Calculated properties

Crystal  System  Functional  Remark  In 1s binding energy shift without final-state effects, relative to the In average in the defect-free film [eV]  Initial-state In 1s core-level shift (CLS) from the same atom's binding energy in the pristine structure [eV]
low-density a-InGaZnO4 model with ρ = 5.24 g·cm⁻³  In atom (bonded to 6 O; 3.36 Å from the defect) (the higher in shift of 2 such) at an O vacancy holding two H (charge 0; as two H on metals; the missing O was bonded to 2 Ga and 1 Zn; nearest metals Ga at 1.9 Å, Zn at 2.1 Å, Ga at 2.2 Å, In at 3.4 Å and Ga at 3.7 Å)  r2SCAN  not checked against measurements; a learned potential made the glass; with the core hole its sign may differ  0.14  -0.03